We ran DFT (LDA) on SbTe (Fm-3m, No. 225) (R-3m starting geometry) (remark: doubtful) and found that its density of states within about 0.2 eV of the Fermi level is 0.640 states/eV per atom.

We ran DFT (LDA) on CuAl2-type Ta2Ni (I4/mcm) and found that its density of states within about 0.2 eV of the Fermi level is 1.015 states/eV per atom.